{"formula": "TlRbBr4", "sg": "I41/a, No. 88", "case": "(001)-oriented surface", "xc": "r²SCAN+rVV10", "surface energy σ [J/m2]": 0.1}
{"formula": "RuRh2O6", "sg": "P42/mnm, No. 136", "case": "(103)-oriented surface", "xc": "r²SCAN", "surface energy σ [J/m2]": 1.7}
{"formula": "PtCa5Si2", "sg": "I4/mcm, No. 140", "case": "(111)-oriented surface", "xc": "GGA-PBEsol", "remark": "perhaps lowered by a distortion", "surface energy σ [J/m2]": 0.7}
{"formula": "W3As4Se12", "sg": "P31m, No. 157", "case": "(0001)-oriented surface", "xc": "r²SCAN+rVV10", "surface energy σ [J/m2]": 0.2}
{"formula": "Pd8CoCa6Si3", "sg": "C2/m, No. 12", "case": "(33-1)-oriented surface, no spin", "xc": "GGA-PBEsol", "surface energy σ [J/m2]": 1.2}
{"formula": "lithium metaborate", "sg": "Pna21, No. 33", "case": "(100)-oriented surface", "xc": "r²SCAN", "surface energy σ [J/m2]": 0.9}
{"formula": "AlGaLa", "sg": "P3m1, No. 156", "case": "(01-15)-oriented surface", "xc": "r²SCAN", "surface energy σ [J/m2]": 1.0}
{"formula": "ZnBe3Mn12Nb8", "sg": "P2/m, No. 10", "case": "(111)-oriented surface, no spin", "xc": "GGA-PBEsol", "surface energy σ [J/m2]": 3.2}
{"formula": "ZnNi3As2", "sg": "P6/mmm, No. 191", "case": "(21-32)-oriented surface, no spin", "xc": "r²SCAN", "surface energy σ [J/m2]": 0.8}
{"formula": "BiAu3Pt2La3", "sg": "P-62m, No. 189", "case": "(11-21)-oriented surface", "xc": "GGA-PBEsol", "surface energy σ [J/m2]": 0.9}
{"formula": "YPtAuZn", "sg": "F-43m", "case": "(311) surface", "xc": "r²SCAN+rVV10", "surface energy σ [J/m2]": 1.2}
{"formula": "Li2LaV2O6", "sg": "P4/mmm", "case": "(001) surface", "xc": "r²SCAN", "surface energy σ [J/m2]": 1.0}
{"formula": "ZnGeSb2", "sg": "P21/c", "case": "(011) surface", "xc": "r²SCAN+rVV10", "surface energy σ [J/m2]": 0.4}
{"formula": "Cu(SCN)2", "sg": "P-1", "case": "(11-1) surface", "xc": "r²SCAN+rVV10", "surface energy σ [J/m2]": 0.2}
{"formula": "BaSr3Ag4Bi4", "sg": "P2/m", "case": "(10-1) surface", "xc": "r²SCAN+rVV10", "surface energy σ [J/m2]": 0.7}
{"formula": "ZnMn3Nb3Si2", "sg": "P-62m, No. 189", "case": "(10-10)-oriented surface", "xc": "r²SCAN", "surface energy σ [J/m2]": 2.2}